{"compound": "As4 Ga3 In3 Sb2", "space_group": "P3m1", "method": "r²SCAN", "remark": "without LO-TO splitting", "top zone-centre optical mode [1/cm]": 257}
{"compound": "Dy1 Na1 S2", "space_group": "R-3m", "method": "TM", "volume [Å^3/atom]": 21.9}